formula & symmetry & system & theory & remark & result & lab value \\
\hline
trigonal Cd2AsBr & P3m1, no. 156 & - & PBEsol & - & cell volume per atom 30.7 A^3/atom & - \\
LaMn2Ge2C & P4/mmm & - & MACE-MPA-0 (machine-learned potential) & - & E$_{form}$ -0.42 eV atom⁻¹ & - \\
Ga$_{5}$AlAs$_{6}$ & P3m1, trigonal & - & GFN1-xTB (tight binding) & - & cell volume per atom 23.6 A^3/atom & - \\
Ga$_{2}$Al$_{4}$AsPSb$_{4}$ & P3m1, trigonal & under biaxial strain of -2.4% in the (0001) plane & PET-OMAD-S (machine-learned potential) & - & cell volume per atom 25.4 A^3/atom & - \\
MnFe$_{2}$Co$_{8}$Ni & Cmm2, orthorhombic & - & MEAM (force field) & - & K$_{0}$ 198 GPa & - \\
Hf2ZrSnTe8 & P2/m & - & LDA & - & DOS near E$_{F}$ (about ±0.4 eV) 0.382 states/eV per atom & - \\
WGe$_{2}$ & I4/mmm, tetragonal & - & PBE & - & cell volume per atom 15.6 A^3/atom & - \\
MnAs2F12 & I-42d & - & PBE+U & - & computed band gap on the k-point mesh, which may exceed the true gap (0 if below 0.1 eV) 3.94 eV & - \\
27R-SiC & - & - & PBEsol & - & E$_{form}$ -0.27 eV atom⁻¹ & SiC (phase not stated): formation enthalpy -0.338 eV/atom (298 K) \\
SrFeInF$_{7}$ & C2/c, monoclinic & - & PBE+U & - & cell volume per atom 14.1 A^3/atom & - \\
Sc$_{2}$AlGa$_{3}$N$_{6}$ & Cm, monoclinic & - & r²SCAN & - & computed minimum direct energy gap 2.404 eV & - \\
MoS2 & - & sheet & MS2 & - & electron affinity (EA) 4.42 eV & - \\
RuCuAl$_{4}$ & P4/nmm, tetragonal & under biaxial strain of -2% in the (001) plane & PW91 & - & cell volume per atom 16.4 A^3/atom & - \\
TiIr2PtSi4 & Pm & - & PBEsol & - & cell volume per atom 14.9 A^3/atom & - \\
CuAlNBr & R3m, rhombohedral & - & rev-vdW-DF2 & - & DOS near E$_{F}$ (about ±0.2 eV) 0.385 states/eV per atom; ⟨v$_{F}$⟩ 3.038 10⁵ m/s & - \\
zincblende InP & F-43m, cubic & -1.5% axial strain along [110] at fixed cross-section & SevenNet-0+D3(BJ) (machine-learned potential) & - & lowest q = 0 optical phonon frequency ν$_{opt}$ (minus sign if imaginary) 280.1 cm^-1 & - \\
Sn$_{2}$GeGa & Cm, monoclinic & - & PBE+D3 & without LO-TO splitting & highest phonon wavenumber at q = 0 (without LO–TO splitting) 188 cm^-1 & - \\
Ta$_{4}$OsFe$_{2}$Ir & R-3m, rhombohedral & -1.2% uniaxial strain parallel to [0001] & PW91 & - & DOS near E$_{F}$ (about ±0.2 eV) 0.810 states/eV per atom; DOS spin polarization near E$_{F}$ 25.29 %; maximum local spin moment 1.834 Bohr magnetons & - \\
TiTaCN & R3m, rhombohedral & under 2 GPa pressure & LDA & - & dilatation ΔV/V -0.617 % & - \\
TiTaSi$_{4}$ & Amm2, orthorhombic & - & PBE & - & DOS near E$_{F}$ (about ±0.2 eV) 0.452 states/eV per atom & - \\
GeSb$_{2}$Se$_{4}$ & - & two-dimensional crystal, in-plane strain: +1.5%, biaxial & r²SCAN & doubtful & electron affinity (EA) 5.82 eV & - \\
cubic Y$_{2}$O$_{3}$ & Ia-3, cubic & under biaxial strain of -1.5% in the (001) plane & PBE & doubtful: the k-points may have missed a band edge, or a crossing of bands & computed band gap 4.18 eV & unstrained Y2O3 (Ia-3): band gap 5.6 eV (approximate) \\
Nb$_{4}$AlC$_{3}$ MAX phase & - & - & PBEsol & - & cell volume per atom 12.7 A^3/atom & - \\
Cu4SiCO6 & C2 & - & PBE & - & shortest C–neighbor distance in the first coordination shell 1.277 Å; longest C–neighbour distance in the first coordination sphere 1.329 Å & - \\
2H-MoTe2 & P63/mmc & +1% uniaxial strain along [11-20] & r²SCAN+rVV10 & - & E$_{strained}$ − E$_{unstrained}$ 0.857 meV atom⁻¹; σ$_{uniaxial}$ (tensile > 0) 1.132 GPa & - \\
GeZn$_{2}$O$_{3}$ & P3m1, trigonal & - & PBE & - & cell volume per atom 13.7 A^3/atom & - \\
hexagonal NiSe & P63/mmc & - & r²SCAN & doubtful: it includes the strain energy of another functional's geometry & E$_{form}$ -0.27 eV atom⁻¹ & NiSe (phase not stated): formation enthalpy -14.1 kcal/mol (298 K) \\
Zr$_{2}$TiSnS$_{8}$ & P2/m, monoclinic & +0.75% uniaxial strain parallel to [100] & PBE+D3(BJ) & - & a 6.312 Å; b lattice parameter 3.572 Å; c 11.27 Å; D$_{calc}$ 3.957 g/cm^3; mean nearest-neighbour (NN) spacing 2.513 Å; shortest Ti–neighbor distance in the first coordination shell 2.452 Å & - \\
Fe$_{3}$Ni$_{2}$ & Fmmm, orthorhombic & under biaxial strain of +0.5% in the (001) plane & rSCAN & - & DOS near E$_{F}$ (about ±0.2 eV) 0.742 states/eV per atom; DOS spin polarization near E$_{F}$ -63.71 %; maximum local spin moment 2.766 Bohr magnetons & unstrained Fe0.6Ni0.4 (alloy, Fm-3m): ordered moment 2.44 μB (polycrystal, for Fe, 298 K, disordered, neutron scattering) \\
B$_{8}$N$_{7}$P & Cm, monoclinic & +0.8% uniaxial strain parallel to [100] & PBE & - & computed band gap 0.71 eV & - \\
Ru8GeSi7 & Cm & - & MACE-MPA-0 (machine-learned potential) & - & E$_{form}$ -0.55 eV atom⁻¹ & - \\
Zr$_{4}$W$_{3}$N$_{7}$ & C2/m, monoclinic & - & PET-MAD-S 1.6 (machine-learned potential) & without LO-TO splitting & highest phonon wavenumber at q = 0 (without LO–TO splitting) 620 cm^-1 & - \\